Computed values

α-cristobalite SiO₂(101) terminated by 4.9 non-geminal single silanol groups per nm², reaction O-AlMe(OiPr)* + O3 → O-AlMe(OCMe2-OOOH)* (oxidant's insertion; following O-H* + AlMe2(OiPr) → O-AlMe(OiPr)* + CH4; the grafted Al is bonded to one O and one OH of the surface), 1.63 nm² surface cell
functional: HSE06-D3(BJ)//r2SCAN+rVV10
remark: not checked against measurements; a lower path may exist; a spin crossing wasn't calculated; one determinant describes ozone poorly; the saddle covers only part of the step
activation energy from the adsorbed state: 0.60 eV
apparent barrier referenced to separated reactants: 0.31 eV

Si(110) with a single hydrogen atom chemisorbed on each first-layer silicon atom, etch step (*Si)(*SiH)2SiBr + HF(g) → (*Si)(*SiH)SiBrF + *SiH2 (HF breaking the Si-Si chain bond), 1.25 nm² surface cell
functional: r2SCAN+rVV10
remark: this method missed its lab check on barriers
activation energy from the adsorbed state: 2.23 eV
ΔE‡ measured from the separated reactants: 1.99 eV
energy barrier for the reverse reaction: 1.67 eV